First-principles data

When the reaction Si-O + HBr → Si-Br + H-O of one molecule with one Si-O bond in amorphous carbon-doped silicon oxide (SiCOH) with a methyl/Si molar ratio of two thirds (represented by Si27C18O45H54) (at one 1.65 Å bond picked for a low transition state, with the attacked Si bonded to 3 O and 1 C, and the leaving O to 2 Si at an angle of 127° to the bond) is calculated with transition-state theory on r2SCAN+rVV10 (remark: not checked against measurements; the glass is a bond-switching model; rough, as the saddle's unstable mode wasn't resolved; no tunnelling or back reaction), the common logarithm of the preexponential factor A in s⁻¹ (T = 900 °C, zero-point contribution included) is 11.7.